First-principles data

With a photodiode's simulation (drift-diffusion, with G0W0's gap and AMSET on r2SCAN's bands), we obtain for Sr2LaAlGe2O9 [P3m1] (wavelength: 248, thickness: 2000, diameter: 50, bias: 3, gap: G0W0, bands: semilocal) a PD bandwidth of 1.14 GHz, a QE (λ = 248 nm) of 13 %, a η × f_3dB of 0.15 GHz and a saturation current density J_sat of 470.6 A/cm².

With a photodiode's simulation (drift-diffusion, with HSE06's gap and AMSET on r2SCAN's bands), we obtain for PbSn5O12 (lead tin oxide) [Cmmm] (wavelength: 355, thickness: 2000, diameter: 50, bias: 3, gap: HSE06, bands: semilocal) a PD bandwidth of 10.37 GHz, a QE (λ = 355 nm) of 100 %, a η × f_3dB of 10.37 GHz and a saturation current density J_sat of 662.0 A/cm².

Calculations on ordered ZnSe0.75S0.25 [P-43m] (wavelength: 405, thickness: 500, diameter: 20, bias: 1.2, gap: HSE06, bands: semilocal) with a photodiode's simulation (drift-diffusion, with HSE06's gap and AMSET on r2SCAN's bands) yield a PD bandwidth of 34.79 GHz, a QE (λ = 405 nm) of 92 %, a η × f_3dB of 31.99 GHz and a saturation current density J_sat of 8043.5 A/cm².

With a photodiode's simulation (drift-diffusion, with HSE06's gap and AMSET on r2SCAN's bands), we obtain for As2TeO8 [P41] a PD bandwidth of 9.30 GHz, a η × f_3dB of 9.30 GHz, a saturation current density J_sat of 1031.1 A/cm² and a QE (λ = 266 nm) of 100 %.